Simulation summary

| crystal | space group | case | theory | remark | result |
|---|---|---|---|---|---|
| Nb adatom on bare InAs(110) | - | - | r2SCAN+rVV10 | this method missed its lab check on metal adatoms; the adatom is metastable, as it's lower once it enters or rearranges the surface; it lies within the top layers, so is no ordinary adatom; functionals disagree on its spin | adsorption energy relative to the free atom (negative = bound) -3.641 eV |
| clean (10-10) surface of GaN | - | C atom (bonded to 3 H and Si; one of 3 alike) of intact adsorbed SiMe3Cl, at a coverage of 1.01/nm² | r2SCAN+rVV10 | at best metastable, as a reacted form is lower | bond distance R(C–H) 1.09 angstrom; bond distance R(C–Si) 1.85 angstrom; Δz above the uppermost heavy atom of the adsorbate-free surface 3.2 angstrom |
| Co/Si-terminated CoSi2(110) with adsorbed CH3CH(CH3)NC(CH2)NCH(CH3)CH3 | - | - | RPBE//rev-vdW-DF2 | the same calculation in rev-vdW-DF2 missed its lab check | E_form (ref. CH4(g), NH3(g), H2(g)) 9.50 eV |
| ordered Mg0.75Cd0.25Te | P-43m, no. 215 | Ir substitutional on Cd (Ir_Cd), alloy with an ordered atomic arrangement | r2SCAN+rVV10 with HSE06 band edges | spin-orbit coupling matters here, and is left out; less sure for a partly filled d or f shell; a charge may not be stable; the host's gap may be too narrow | (+1/+2) charge transition level above the VBM 0.28 eV; (+1/+2) charge transition level below the CBM 2.47 eV |
| substitutional Co on the Cu site at the coincidence-site-lattice interface between Al-terminated θ-CuAl2(001) and bilayer graphene | - | lowest-energy site, 1 solute per 1.08 nm², 3:20 surface-cell match, 15° rotation, graphene strained 3.5% and -0.4% | r2SCAN+rVV10 | an idealized interface, with no sites tried inside the graphene | minimum Co-Al distance from the solute 2.37 angstrom; minimum Co-Cu distance from the solute 2.41 angstrom; Co solute Voronoi volume 11.8 Å³ |
| a single Ag adatom on Mo(110) under 3% of biaxial tension | - | - | r2SCAN+rVV10 | not checked against measurements | hopping barrier along the easiest diffusion direction 0.192 eV |
| titanium(IV) carbide | Fm-3m, no. 225 | migration of the S interstitial, S on the C sublattice in equilibrium, displaced C ejected, ambient 1 bar of S2, dilute-limit, compound formation neglected | r2SCAN + harmonic transition-state theory | not checked against measurements; the lowest interstitial has a host atom off its site, which may take a high barrier to reach; in the undisturbed crystal it would dissolve less, bind to vacancies much more strongly and perhaps move faster; a lower path may have been missed; reaching this path from the most stable site may cost more | common logarithm of the permeability coefficient in atoms per metre per second at 100 °C -92.3; common logarithm of the permeability coefficient in atoms per metre per second at 400 °C -43.4; common logarithm of the permeability coefficient in atoms per metre per second at 800 °C -20.6 |
| diamond cubic elemental silicon | - | substitutional S dopant adjacent to a substitutional Se dopant (S_Si–Se_Si), charge +1, C3v symmetry, atom: the defect's S, with 3 Si as neighbours | RPBE at r2SCAN's lattice | - | highest local vibrational mode (LVM) frequency with only this atom allowed to move (64-site supercell, single-k-point sampling) 294 cm⁻¹ |
| gaseous Mo(acac)2 | - | name: bis(acetylacetonato)molybdenum | binary-encounter-Bethe (BEB) theory on G0W0 levels//ωB97X-D3(BJ) | not checked against measurements | total electron-impact ionization cross section at the peak 39.2 Å²; position of the maximum in the electron ionisation cross-section 76 eV |
| BP (F-43m) with 3.12% of the B atoms replaced by Si (1.3×10²¹ cm⁻³) | - | periodic dopants in charge state q = 0, undoped lattice parameters from r2SCAN, w/o SOC | HSE06 on r2SCAN geometries | this method missed its lab check | calculated band-gap change ΔEg for jellium electron doping of the pure host to the same carrier concentration -0.033 eV; m*e,opt of the undoped host at matched carrier density with jellium compensation 0.407 m0; unscreened plasma frequency of the undoped host with the same number of electrons in a jellium background 2.13 eV |
| fragmentation of surface-bound Rh(CH2CHCH2)(CO)2 into surface-bound Rh(CH2CHCH2)(CO) and CO on the (211) face of rhodium initially covered by 7.5 CO/nm² | - | surface cell area 1.07 nm² | r2SCAN+rVV10//rev-vdW-DF2 | the same calculation in rev-vdW-DF2 missed its lab check on clean surfaces' barriers; the slab's lower magnetic state isn't used | apparent activation energy relative to the gas-phase reactant -2.83 eV |
| transition state of the gas-phase oxidative addition Rh(EtCp) + CH3OH → RhH(CH3O)(EtCp) | - | triplet channel | ωB97X-D3(BJ) | - | bond-breaking O···H distance 1.46 angstrom; Mayer bond order of the breaking O–H bond 0.32; distance between the Rh and O atoms of the bond being made 2.02 angstrom; forming-bond Rh-O Mayer BO 0.53; distance between the Rh and H atoms of the bond being made 1.59 angstrom; forming-bond Rh-H Mayer BO 0.63 |
| amorphous In-Ga mixed oxide with a molar In-to-Ga ratio of 2:1 | - | H atom (of a hydroxyl; nearest O at 0.983 and 1.90 Å; its O has Ga at 1.94 Å (which has 5 O), In at 2.26 Å (4 O), In at 2.50 Å (6 O)) at interstitial H (charge -1; as a hydroxyl; nearest metals Ga at 2.5 Å, In at 2.7 Å, In at 2.8 Å, In at 3.0 Å and In at 3.1 Å) | HSE06 on r2SCAN geometries | such values missed their lab check, which had only other elements; a learned potential made the glass; it may ionize in a larger cell; metals trap two of the electrons, and in HSE06 such forms are almost never as stable as charge +1; includes a lasting rearrangement of the glass | ²H QCC (C_Q) 0.240 MHz; EFG tensor asymmetry 0.02 |
| pristine (0001) surface of hexagonal La2O3 | - | ordered monolayer of the alcohol C4H10O (R-OH → RO* + H*, R = butyl, H* on a surface anion), coverage 3.74 molecules nm⁻², 2 per surface cell | r2SCAN+rVV10 on rev-vdW-DF2 geometries | not checked against measurements; includes a rearrangement of the surface | per-molecule reaction energy ΔEr (from the uncoated surface and gaseous reactant, ΔEr < 0 favorable) -1.63 eV |
| reaction Ru(dmbd)(CO)3* → Ru(CH3C(CH2)C(CH2)CH2)(CO)3* + H* on Ru(10-15) precovered with 11.8 H per nm² | - | 1.69 nm² cell, dmbd: 2,3-dimethylbutadiene | harmonic transition-state theory on r2SCAN+rVV10//rev-vdW-DF2 | the same calculation in rev-vdW-DF2 missed its lab check on clean surfaces' barriers; may be too fast, as any rise to the separated fragments isn't counted | log10 γ (reaction probability per gas-phase collision with the surface, no blocking by the layer, 300 °C) 0.0 |
| near-interfacial V_Ge center in a HfO2-on-Ge(001) stack | - | upper Ge(001)/HfO2 interface 1, 4.7 Å into the Ge, site with 4 Ge bonding partners, EF at the VBM of Ge, against Ge | HSE | one site in one model; not converged with the cell's size; not checked against measurements | defect formation energy in charge state -1 3.06 eV; defect formation energy in charge state -2 3.23 eV; defect formation energy in charge state -4 5.00 eV |
| splitting of surface-bound SiHCl3 into adsorbed SiHCl2 and one chlorine adatom on the silicon-terminated (10-12) face of TaSi2 precovered with 15.7 fluorine atoms per square nanometer | - | surface cell area 1.53 nm² | harmonic transition-state theory on RPBE//rev-vdW-DF2 | the layer has a lower arrangement that the search missed; the surface itself rearranges; counts from the reactant's rearranged layer; the top may be too high, as its layer is in a higher form than the reactant's; the search may have missed a lower arrangement of the layer; may include a further rebuilding of the surface; further bonds break past the saddle | log10 γ (reaction probability per gas-phase collision with the surface, no blocking by the layer, 300 °C) -36.1 |
| reactant complex of the gas-phase reaction CoCp(CO) + Si(OOH)(OSiH3)3 → CoH(OOSi(OSiH3)3)Cp(CO) | - | triplet; second reactant: a molecular model of a hydroperoxide; surface modeled: silica | ωB97X-D3(BJ) | - | H–O distance (bond broken in the reaction) 0.98 angstrom; bond order (Mayer) of the H–O bond broken on going from reactants to products 0.92; cobalt–hydrogen distance for the bond that the reaction forms 2.73 angstrom; cobalt-hydrogen bond order from Mayer analysis for the bond that the reaction forms 0.00; cobalt–oxygen distance for the bond that the reaction forms 3.08 angstrom; cobalt-oxygen bond order from Mayer analysis for the bond that the reaction forms 0.00 |
| copper dialuminide | I4/mcm, no. 140 | pair of substitutional ruthenium (replacing copper) and interstitial nitrogen atoms, θ phase, supercell of 96 sites, pair separation 5.71 Å, no common host neighbour, N coordinated by 4 Al | r²SCAN | - | relaxation volume change ΔV_rel on pairing 0.3 Å³; maximum host-atom displacement 0.18 angstrom; Ru Bader charge -3.91 e; nearest Ru–Cu separation 2.50 angstrom; off-center displacement of Ru 0.03 angstrom; N Bader charge -2.42 e |
| otherwise H-covered diamond(001)-2×1 | - | reaction F* + H* → HF(g) (recombinative desorption) at the two atoms of one dimer (C-F and C-H), 1.01 nm² cell | transition-state theory on ωB97M-V//r2SCAN+rVV10 | r2SCAN+rVV10 missed its lab check on barriers | base-10 logarithm of the barrier-crossing rate constant in s⁻¹ at 700 °C -3.4; base-10 logarithm of the barrier-crossing rate constant in s⁻¹ at 900 °C -0.2; base-10 logarithm of the barrier-crossing rate constant in s⁻¹ at 1100 °C 2.0 |
| a Si vacancy near the interface of SiO2 on relaxed Si0.25Ge0.75(001) | - | 0.2 Å into the amorphous SiO2 from interface 1, at a site bonded to 2 O + 2 Si | HSE | one site in one model; the defect moves or rebonds away from this site; includes a wider rearrangement of the stack; not converged with the cell's size; this method missed its lab check; includes rebonding | mass-weighted structural difference between the equilibrium geometries in charge states 0 and -2 23.2 amu^½ Å |
| Ta(110) (clean surface) | - | ordered monolayer of the alcohol C12H26O (R-OH → RO* + ½ H2, R = dodecyl), coverage 4.35 molecules nm⁻², 1 per surface cell | rev-vdW-DF2 | this kind of calculation missed its lab check; such tilts were far too large | inclination of the molecular tails to the surface normal 37 deg |
| aqueous [As(C3H3O4)2(OH)4]⁻ | - | octahedral, singlet, ligand bound by 2 carboxyl O, protonated at carboxyl O ×2; ligand, in any protonation state: malonate | ωB97M-V/SMD//B3LYP-D4 with no outer waters | - | ε_HOMO -10.404 eV; ε_LUMO (orbital may be diffuse) 0.631 eV; ΔG_solv (implicit solvent) -311.2 kJ mol⁻¹; dipole moment about the center of mass 17.01 D |
| the second transition state in the aqueous cleavage of the Ga-O bond of Ga(OH)F(H2O)-OGa(OH)2(H2O) (a cluster model of Ga2O3) by HCl | - | 3 further explicit waters, etchant at 1 mol/L, its parts already together, a path on which the metal first binds the new group; at this point: Ga-O breaks | B3LYP-D4/C-PCM | - | imag. freq. (abs. value) 104 cm⁻¹ |